beta-Si3N4 (P63/m), Zr on Si's site, charge -1, spin 1/2, about Cs symmetry, nucleus: Si with 4 N at 1.65 to 1.75 Å, 3.06 Å from the atom with the most spin, mean of 2 alike by PBEsol on HSE06 geometries (remark: the isotropic part lacks core polarization) → ²⁹Si isotropic hf coupling (A_xx + A_yy + A_zz)/3 -56.0 MHz, anisotropic part b of the silicon-29 hyperfine interaction (where A∥ = a + 2b) -2.59 MHz
Si (elemental silicon), B at an interstitial site, charge 0, spin 1/2, about Cs symmetry, nucleus: Si with 4 Si at 2.32 to 2.38 Å, 4.58 Å from the atom with the most spin by DD-PBE0 on HSE06 geometries (remark: this charge is never the stable one; rough, as it's sensitive to the k-mesh; the isotropic part lacks core polarization) → ²⁹Si isotropic hf coupling (A_xx + A_yy + A_zz)/3 -2.60 MHz, anisotropic part b of the silicon-29 hyperfine interaction (where A∥ = a + 2b) -3.00 MHz
4H-carborundum (P63mc), complex of N at an interstitial site and H at an interstitial site, 4H polytype, charge +1, spin 1/2, about Cs symmetry, nucleus: Si with 1 N at 1.77 Å and 3 C at 1.82 to 1.88 Å, 1.77 Å from the atom with the most spin by PBEsol on HSE06 geometries (remark: the isotropic part lacks core polarization) → ²⁹Si isotropic hf coupling (A_xx + A_yy + A_zz)/3 8.26 MHz, anisotropic part b of the silicon-29 hyperfine interaction (where A∥ = a + 2b) -0.08 MHz
sinoite (disilicon dinitride oxide), complex of a vacancy on the Si sublattice and an O-on-N antisite, charge -2, spin 1/2, about C1 symmetry, nucleus: Si with 3 N at 1.64 to 1.77 Å and 1 O at 1.65 Å, 3.08 Å from the atom with the most spin by HSE06 (remark: the isotropic part lacks core polarization) → ²⁹Si isotropic hf coupling (A_xx + A_yy + A_zz)/3 10.3 MHz, anisotropic part b of the silicon-29 hyperfine interaction (where A∥ = a + 2b) 0.51 MHz